Computed values

S on Si's site next to interstitial Ni in diamond cubic Si [Fd-3m] (charge 0, Cs symmetry) was studied in PBEsol at r²SCAN's lattice, where its length of the S–Ni bond at the defect center in a supercell of 64 lattice sites with single-k-point sampling equals 2.199 Å.